Compound & Symmetry & Case & Functional & Remark & Result \\
\hline
short-circuited Ir(110)/ZrO₂(001)/Ir(110) capacitor with a monoclinic (P21/c) film & - & film of 8 cation layers held to the polar phase's cell, 2-fold axis a along the polar phase's long axis, face-centred cubic Ir in-plane strained to the film, abrupt, single domain & PBEsol with a finer k-mesh on r²SCAN+rVV10 geometries & the same calculation in HSE06 missed its lab check & (φ_n,top + φ_n,bottom)/2 1.17 eV; p-type SBH (average of both contacts) 2.46 eV \\
Al₃Hf & I4/mmm & D0_22-ordered, no deviation from stoichiometry & PBEsol + transition-state theory with r²SCAN vibrations & the same calculation in r2SCAN missed its lab check on diffusion in compounds; a lower path may exist & E_a(Al, ⊥ c, 300 °C) for net transport, non-tracer 2.19 eV; base-10 logarithm of the in-plane (basal) diffusion coefficient of Al for net transport rather than tracer motion, in cm²/s, at 100 °C -31.6; base-10 logarithm of the in-plane (basal) diffusion coefficient of Al for net transport rather than tracer motion, in cm²/s, at 300 °C -21.3; base-10 logarithm of the in-plane (basal) diffusion coefficient of Al for net transport rather than tracer motion, in cm²/s, at 400 °C -18.4 \\
Mo₃Al & Pm3̄n & freestanding NW (wire axis ∥ [100], D = 0.97 nm), 24-atom Al₆Mo₁₈ repeat unit & PBEsol on rescaled r²SCAN geometries & functionals differ widely on its moments & density of states at the Fermi level 0.912 states/(eV atom) \\
pristine (111) facet of Pt & - & ordered monolayer of the carboxylic acid C12H25NO2 (R-COOH → RCOO* + ½ H2, R = 11-aminoundecyl), molecules packed at 3.75 per nm², 1 to a cell & r²SCAN+rVV10 on rev-vdW-DF2 geometries & not checked against measurements & monolayer formation energy per molecule from the uncoated substrate and the vapor (negative values favorable) -1.33 eV; surface work function prior to functionalisation 5.84 eV \\
α-cristobalite SiO₂(101) surface with 4.9 single silanol groups per nm² & - & band of the O-H stretch of OH bonded to Hf (the 3rd highest in wavenumber of 3 such; one mode per cell) at the reacting site before the step Hf-O-H* + Hf(NMe2)4 → Hf-O-Hf(NMe2)3* + HNMe2 (earlier: HfCl4 binds at O-H and loses Cl as HCl, then H2O replaces the grafted group's Cl with OH, releasing HCl (three times)), 1.6 nm² surface cell & rev-vdW-DF2 & not checked against measurements & absolute IR intensity A per cell (E-field perpendicular to the surface) 19 km/mol \\
copper & Fm3̄m & decohesion at a (111) layer of manganese atoms substituting for copper, 1 Mn per primitive in-plane unit cell (planar density 18.09 × 10¹⁴ cm⁻²), electrically neutral cell, fracture plane between layers originally 2.06 Å apart & PBEsol on rescaled r²SCAN geometries & not checked against measurements & change in the work of rigid separation from the pure host value, per manganese atom 0.30 eV; ideal cleavage strength (rigid separation, estimated at the opening where the r2SCAN stress peaks) 29.1 GPa; peak traction change Δσ_max/σ_max,0 relative to the pure crystal (estimated at the r²SCAN peak opening) 22.8 % \\
corundum (alumina) & - & Ge-Ge pair (Ge_Al–Ge_Al), charge -1, spin 1/2, about C1 symmetry, nucleus: Ge with 6 O at 2.05 to 2.31 Å, part of the defect, 3.43 Å from the atom with the most spin & PBEsol on HSE06 geometries & this charge is never the stable one & ⁷³Ge NQCC (eQV_zz/h) -20.1 MHz; atomic spin population (Voronoi partitioning) 0.004 electrons \\
monoclinic ZrO₂(010) slab contacted on both sides by TiN(001), with a surplus of 5.5 O atoms nm⁻² & - & N atom (bonded to 4 Ti at 1.91 to 2.35 Å and 1 La at 2.35 Å; bonded to the added La; 0.3 Å into the electrode from the electrode's outer plane) at La on Ti's site (0.6 Å outside the electrode's outer plane) in a stack & PBEsol ΔSCF on r²SCAN geometries & atoms' shifts narrowly missed their lab check; one small model of the interface & N 1s binding energy shift with respect to the same atom without the defect -0.44 eV; initial-state contribution to the N 1s core-level shift relative to the same atom without the defect -0.52 eV; final-state contribution to the N 1s core-level shift relative to the same atom without the defect 0.08 eV \\
the reaction WOF4* + Si* → WOF3* + SiF* on Si-terminated tetragonal WSi2(112) precovered with 12.9 O per nm² & - & 1.24 nm² cell & harmonic transition-state theory on RPBE//rev-vdW-DF2 & the surface itself rearranges; the layer rearranges into a higher form than its reference, and a lower one may exist; the barrier may be too high, as the path starts above the reactants' lowest state; may include a further rebuilding of the surface & log10 of the reverse rate coefficient in s⁻¹ per surface site at 300 °C, for unit coverages of the reacting species -1.1 \\
Mg-substituted BAs (F-43m, B-site dopant fraction 3.12%, dopant concentration 1.1×10²¹ cm⁻³) & - & neutral dopants in a periodic supercell, undoped r2SCAN lattice parameters, without SOC & LAK on r²SCAN geometries & not checked against measurements & energy shift upon doping of the lowest component of the split valence band maximum -0.901 eV; lowest-sublevel spectral weight of the split valence band edge E_v 18 %; ΔE on doping of the 2nd-lowest split VBM level 0.271 eV; weight of the second-lowest split VBM level in the spectral function 79 % \\
the reaction CH3CH2I* → CH2CH2I* + H* on Mo(110) precovered with 5.3 I per nm² & - & 1.12 nm² cell & harmonic transition-state theory on optB88-vdW//rev-vdW-DF2 & the same calculation in rev-vdW-DF2 missed its lab check on clean surfaces' barriers; the barrier may be too high, as the path starts above the reactants' lowest state; the saddle is mainly another motion than the bond's breaking; further bonds break past the saddle & log₁₀ of the forward rate constant k_f (s⁻¹) at 200 °C 7.8; log₁₀ of the forward rate constant k_f (s⁻¹) at 300 °C 8.6; log₁₀ of the forward rate constant k_f (s⁻¹) at 400 °C 9.2 \\
a shorted capacitor of polar (Pca21) ZrO2 (001) between W(110) electrodes & - & 8 cation planes thick, bcc W strained to fit the film, abrupt single-domain model, polarization counted from cubic fluorite, with 1/2 O added and 1/2 H added for each outermost cation at its top interface, polarized toward the top interface, planes counted from the interface that the polarization points away from & r²SCAN+rVV10 & not checked against measurements & out-of-plane polar shift between the cation and anion sublattices at cation layer 2 0.26 Å; out-of-plane polar shift between the cation and anion sublattices at cation layer 3 0.27 Å; out-of-plane polar shift between the cation and anion sublattices at cation layer 4 0.28 Å; out-of-plane polar shift between the cation and anion sublattices at cation layer 5 0.28 Å; out-of-plane polar shift between the cation and anion sublattices at cation layer 6 0.28 Å; out-of-plane polar shift between the cation and anion sublattices at cation layer 7 0.28 Å \\
amorphous In-Ga-Zn-O (In:Ga:Zn = 2:1:1) & - & In atom (bonded to 5 O; 3.51 Å from the defect) at an O vacancy holding one H (charge -1; as H on metal; the missing O was bonded to 1 In, 1 Ga and 1 Zn; nearest metals Ga at 1.5 Å, In at 1.8 Å, Zn at 2.1 Å, In at 3.6 Å and In at 3.6 Å) & HSE06 on r²SCAN geometries & such values missed their lab check, which had only other elements; a learned potential made the glass; it may ionize in a larger cell; metals trap two of the electrons, and in HSE06 such forms are almost never as stable as charge +1 & ¹¹⁵In NQCC (C_Q) 188 MHz \\
Zn_Se point defect in suspended monolayer 2H-WSe₂ & - & - & dielectric-dependent range-separated hybrid r²SCAN & such values missed their lab check & (1+/0) defect level above the top of the valence band 0.50 eV; (1+/0) defect level below the bottom of the conduction band 2.08 eV; vacuum-aligned ε(+1/0) -5.27 eV; (0/1-) defect level above the top of the valence band 1.74 eV; (0/1-) defect level below the bottom of the conduction band 0.84 eV; vacuum-aligned ε(0/-1) -4.03 eV \\
two-dimensional GeS monolayer with the SnS-type lattice & - & at -1% biaxial strain, in a form that is relaxed from a start with the two planes slid opposite ways, and the metals close together between the chalcogens, on the polar form's lattice & DFT-LDA & not checked against measurements; the gap closes, so it's sensitive to the k-mesh & relative energy E_rel with the polar configuration as reference 133.43 meV per 4-atom cell \\
clean, dimer-reconstructed Si₀.₅Ge₀.₅(100) with buckled dimers in a p(2×2) cell & - & etch step (*Ge)(*GeBr)(*Si)SiBr → (*Ge)(*Si)SiBr2 + *Ge (Br moving from its neighbour; once the site has reacted with 1 Br2), cell area 1.22 nm² & r²SCAN+rVV10 & its k-points omit Γ, so the gap may be too wide; one random arrangement of the alloy & calculated initial thin-slab band gap including surface states 0.67 eV \\
Co substituting for Ni at the (111) twin boundary in MnP-type NiSi & - & 0.88 solute atoms per nm² & r²SCAN & the solute's site lies off the boundary plane & smallest distance between an cobalt atom and any silicon atom 2.24 Å; smallest distance between an cobalt atom and any nickel atom 2.60 Å; increase in normal expansion over the pure, solute-free grain boundary -0.01 Å \\
h-BN & P63/mmc & C on B's site next to Mg on B's site, at the measured lattice, charge -1, spin 1/2, about C1 symmetry, nucleus: B with 3 N at 1.40 to 1.49 Å, 2.46 Å from the atom with the most spin & r²SCAN on HSE06 geometries & this charge is never the stable one; in a test radical the isotropic part was over 25% off the all-electron value & a_iso(¹¹B) 16.8 MHz; ¹¹B anisotropic hyperfine constant b (A∥ = a + 2b) 7.79 MHz \\
bilayer of GaSe-type GaInS2 (S-Ga-In-S from the bottom) on SnSe2 sliding from AbC AbbA to AbC BccB stacking & - & registry given bottom first, anions in caps, strained to a shared lattice constant a & DFT-LDA & not checked against measurements; the LDA lacks long-range dispersion & interlayer binding energy (in AbC AbbA stacking) 10.54 meV/Å² \\
hexafluorobutadiene adsorbed on aminated monoclinic HfO2(001), with 3.8 bridging NH2 and 3.8 bridging OH per nm² & - & coverage 0.95 per nm², intact & r²SCAN+rVV10 & the surface is metastable, as it has a lower form; at best metastable, as a reacted form is lower in r2SCAN+rVV10 & d_min(F_ads-Hf_surf) 2.80 Å; largest change in C-F bond length on adsorption 0.019 Å \\
amorphous In-Ga-Zn-O (In:Ga:Zn = 2:3:1) & - & In atom (neighbours O at 2.06, 2.14, 2.16, 2.18, 2.29 and 2.42 Å; nearest metal Ga at 3.08 Å; 3.84 Å from the defect) at an O vacancy holding one H (charge 0; as H on metal; the missing O was bonded to 2 In, 1 Ga and 1 Zn; nearest metals In at 2.0 Å, Zn at 2.2 Å, Ga at 2.4 Å, In at 2.9 Å and Ga at 3.5 Å) & LAK on r²SCAN geometries & not checked against measurements; a learned potential made the glass; it may ionize in a larger cell; the isotropic part lacks core polarization; this form is never the stable one in HSE06 & a_iso(¹¹⁵In) 45.0 MHz; ¹¹⁵In hyperfine coupling tensor principal component (smallest in magnitude) 41.3 MHz; second-strongest principal hyperfine coupling to the indium-115 nucleus 41.7 MHz; principal value of A(¹¹⁵In) with the largest magnitude 51.9 MHz \\
indium oxide & Ia3̄ & bixbyite structure, uniaxial tension along [110], other stresses relaxed & r²SCAN & - & energy relative to the unstrained structure at 1% tensile strain 0.7 meV/atom; energy relative to the unstrained structure at 2.5% tensile strain 4.2 meV/atom; energy relative to the unstrained structure at 5% tensile strain 16.0 meV/atom; energy relative to the unstrained structure at 7.5% tensile strain 34.4 meV/atom; energy relative to the unstrained structure at 10% tensile strain 58.1 meV/atom; energy relative to the unstrained structure at 12.5% tensile strain 85.9 meV/atom \\
pre-reactive complex for gas-phase ligand exchange between TaBr₅ and SiH(CH₃)₃ to form TaHBr₄ and SiBr(CH₃)₃ & - & multiplicity = 1 & ωB97X-D3(BJ) & - & entropy difference ΔS vs. free reactants (298 K, 1 bar) -156.8 J/(mol K); total Hirshfeld charge of the reactant 1 fragment -0.13 e \\
dimolybdenum carbide & Pbcn & vacancy-mediated migration of Mn, replacing molybdenum, paired with a molybdenum vacancy, with a < c < b & optB86b-vdW on r²SCAN geometries & - & m_Mn at the TS 2.45 μB \\